Computed values

Formula & Space group & Method & Average DOS within approximately ±0.2 eV of the Fermi level [states/eV per atom] \\
\hline
NiPd3InBi & P3m1 & OFR2 & 0.576 \\